First-principles data

YScIr (space group Pnma), (001) surface, 12.8 Å film
functional: r2SCAN+SOC
calculated band gap: 0.0 eV

GaAl2Sb3 (space group #3), neutral point defect Va_Ga, relative to the pure elements, supercell of 24 atoms
functional: PET-OMat-S (machine-learned potential)
defect formation energy: 2.3 eV